Calculated properties

We ran DFT (r2SCAN) on HfTaSe4 (space group P-3m1) (at the lattice parameters of TaPtSe4) and found that its density of states within about 0.2 eV of the Fermi level is 0.396 states/eV per atom.
We ran r²SCAN+D3(BJ) on SbBPAs (space group R3m) and found that its density of states within about 0.2 eV of the Fermi level is 0.215 states/eV per atom and its mean Fermi velocity is 13.62 10⁵ m/s.
We ran OFR2 on Ru2BiO6 (space group P-31m) (remark: doubtful: the average over energy may be far from the value at the Fermi level itself, and can even change the other way) and found that its density of states within about 0.2 eV of the Fermi level is 0.805 states/eV per atom.
When SrMnAs (space group P4/nmm) (pressure: 4.5 GPa) is calculated with BLYP, the density of states within about 0.2 eV of the Fermi level is 0.540 states/eV per atom, the spin polarisation near the Fermi level is -30.61 % and the largest spin moment on one atom is 2.120 μB.